First-principles data

We ran BEEF-vdW on RbScTe₂ [No. 194] and found that its cell volume per atom is 36 Å^3/atom.